Calculated properties

a-SiO<sub>2</sub> slab with 4.1 surface OH per nm², MoCl5 adsorbed on a full inhibitor layer of tris(dimethylamino)(methyl)silane (bound by SiMe(NMe2)3 + H* → SiC5H15N2* + C2H7N; 1.4 per nm²), less one molecule per cell,, 1.45 nm² supercell, gas pressure 10 Pa | transition-state theory on rev-vdW-DF2//r²SCAN+rVV10 (remark: not checked against measurements; one patch of a glass that a learned potential made; the slab has a lower form; with estimated vibrations) | log10 θ<sub>mol</sub>,eq (fractional, non-reactive) at 400 °C: -6.2